Calculated properties

gas-phase fragmentation of the TiCl₂(OH)₂⁻ anion to TiCl(OH)₂⁻ and atomic chlorine by ωB97M-V//ωB97X-D3(BJ) (remark: not checked against measurements; a ground state's spin is unsure) => fragmentation energy at 0 K 5.21 eV
gas-phase dissociation GaMe(NCO)⁻ → Ga(NCO) + CH3⁻ by ωB97M-V//ωB97X-D3(BJ) (remark: not checked against measurements) => fragmentation energy at 0 K 2.80 eV